DFT results

With PET-OMat-S (machine-learned potential), we obtain for Au substituting for Ni in Y2PtNiBi2 (R3m) (1 in 4) an energy of substitution of -0.12 eV. With r2SCAN meta-GGA, we obtain for the Pb_{Bi} defect in Li₂MgBi (P4/mmm) (1 in every 8 substituted) an energy of substitution of 0.70 eV. Calculations on the B_{Sn} defect in SnSi (F-43m) (1 in every 16 substituted) with PET-MAD-S 1.6 (machine-learned potential) yield an energy of substitution of 0.62 eV. With DFT-LDA, we obtain for Pb substituting for Sc in ScGaZnO4 (R3m) (1 in 4) (remark: doubtful: it includes the strain energy of another functional's geometry) an energy of substitution of 7.77 eV. Calculations on the S_{Cl} defect in Sn₂SbCl (R-3m) (1 in every 7 substituted) with MACE-MPA-0 (machine-learned potential) yield an energy of substitution of 0.67 eV. Calculations on the Hg_{Tl} defect in BaMg₂Tl (Fm-3m) (1 in every 8 substituted) with DFT (PBE) (remark: doubtful: it includes the strain energy of another functional's geometry) yield an energy of substitution of -0.59 eV. Calculations on I substituting for Te in Te (P3121) (1 in 27) with PET-OMAD-S (machine-learned potential) (remark: doubtful: it relaxed to a cell whose proportions differ from the given one's by over 8%) yield an energy of substitution of -0.51 eV. Calculations on the Sb_{Ge} defect in GeSiO₄ (I4₁md) (1 in every 6 substituted) with MACE-MPA-0+D3(BJ) (machine-learned potential) yield an energy of substitution of 2.05 eV.